ScTaS4 (C2/m, no. 12) | r2SCAN+rVV10 | b-axis electron effective mass 0.15 m_e | effective mass mn* for electrons 30° away from [101] 0.85 m_e | effective mass mn* for electrons 13° away from [10−1] 4.5 m_e
strontium hafnate (P4mm, no. 99) | DFT (r2SCAN) | conduction-band effective mass parallel to the ab plane 0.54 m_e | electron effective mass me* along the c direction 0.72 m_e